DFT results

| formula | space group | theory | absorption cross section per unit volume of a small sphere in water from 400 to 700 nm [μm²/μm³] | absorption cross section per unit volume of a small sphere in water from 700 to 1350 nm [μm²/μm³] |
|---|---|---|---|---|
| Al2 Fe1 | Fd-3m, No. 227 | r2SCAN meta-GGA | 11 | 3.9 |
| Nb4 Si5 Ta2 | Ibam, No. 72 | r2SCAN meta-GGA | 11 | 4.9 |
| TiTaGe2Sb2 | P4mm | r2SCAN meta-GGA | 6.8 | 3.5 |
| Ag1 Cu2 Sn1 | Fm-3m, No. 225 | r2SCAN meta-GGA | 13 | 6.9 |
| As4 Ti1 W1 | Cm, No. 8 | r2SCAN meta-GGA | 7.5 | 2.6 |
| Al1 N4 Zr6 | Cmcm, No. 63 | r2SCAN meta-GGA | 19 | 5.3 |
| Ga1 Ni6 V1 | P4/mmm, No. 123 | r2SCAN meta-GGA | 11 | 2.0 |
| Pd2 Sn2 Sr1 | C2/m, No. 12 | r2SCAN meta-GGA | 28 | 6.6 |
| Ga1 Mg1 Pd4 Sc2 | R-3m, No. 166 | r2SCAN meta-GGA | 27 | 4.9 |
| Ga3 Ge2 Rh1 Sc2 Y1 | Amm2, No. 38 | r2SCAN meta-GGA | 9.8 | 3.0 |
| Ag1 Sc2 Zr2 | I4/mmm, No. 139 | r2SCAN meta-GGA | 20 | 4.9 |
| Zr6NbIn5 | Cmmm | r2SCAN meta-GGA | 13 | 5.0 |